DFT results

With DFT (r2SCAN), we obtain for Sb_{Nb} (site 3 of 3) in Nb3MoN4 (niobium molybdenum nitride) (Pmm2, No. 25) (dopant: Sb, 8.33%) a unit-cell parameter a of 2.940 Å, a b of 5.801 Å, a unit cell dimension c of 5.092 Å, an average distance from the dopant site to its 6 nearest neighbors of 2.386 Å and a change in cell volume per atom of 1.834 %.

Calculations on PbSrSn2O6 (lead strontium tin oxide) (P4/mmm, No. 123) with DFT (PBE) yield an electron effective mass m* of 0.21 m_e.

Calculations on Hf3W3C2N4 (P321, No. 150) with DFT-LDA yield a crystal density of 15.09 g/cc, an average nearest-neighbor distance ⟨dNN⟩ of 2.185 Å, a unit-cell parameter a of 5.078 Å, a unit cell dimension c of 5.752 Å, an average distance between N and its 6 nearest neighbours of 2.223 Å and an average distance between C and its 6 nearest neighbours of 2.223 Å.

Calculations on a (11-20)-oriented film of ordered Cd0.5Hg0.5S (thickness ~8 Å, Se replacing the outermost S atoms) with hybrid DFT (HSE06) yield a calculated energy gap of 2.23 eV.

With r2SCAN+D3(BJ), we obtain for Cd2AsCl (P3m1, No. 156) a calculated energy gap of 0.00 eV.

Calculations on TiNb2MoN4 (titanium niobium molybdenum nitride) (P3m1, No. 156) with RPBE yield a near-Fermi-level density of states (DOS, window half-width ≈ 0.4 eV) of 0.408 states/eV per atom.

With DFT (PBE), we obtain for the (0001) surface of WRh3 (P63/mmc) (6.6 Å film) a near-Fermi-level density of states (DOS, window half-width ≈ 0.2 eV) of 1.427 states/eV per atom.

With MACE-MPA-0+D3(BJ) (machine-learned potential), we obtain for Pb_{Ga} (site 1 of 2) in ε-GaTe (1 out of 16) an energy of substitution of 0.93 eV.

With r2SCAN+D3(BJ), we obtain for Sb8Se5STe6 (P1, No. 1) (remark: doubtful: it includes the strain energy of another functional's geometry) a ΔHf of -0.17 eV atom⁻¹.

With DFT (r2SCAN), we obtain for neutral O_{i} in TiGeO4 (P-42_1m, No. 113) (24-atom cell, chemical potentials of the pure elements) a formation energy E_f of 2.14 eV.

Calculations on the (100) facet of Y2Sc2InN5 (yttrium scandium indium nitride) (C2/m, No. 12) (4.8 Å thick layer) with DFT (PBEsol) yield an average nearest-neighbor distance ⟨dNN⟩ of 2.047 Å, a z_max − z_min of the slab's atomic positions of 3.307 Å and a minimum nearest-neighbour distance of 1.981 Å.

With DFT (PBE), we obtain for Cr_{W} in tetragonal WSi2 (I4/mmm, No. 139) (1 out of 9) (remark: doubtful: it includes the strain energy of another functional's geometry) an energy of substitution of 0.19 eV.